We ran GW (G0W0@r²SCAN) on ThHfTe5 (No. 11) (start: r²SCAN) and found that its computed energy gap is 1.1 eV.

We ran r²SCAN on La3BN4 (No. 36) and found that its mean atomic volume is 15 A^3/atom.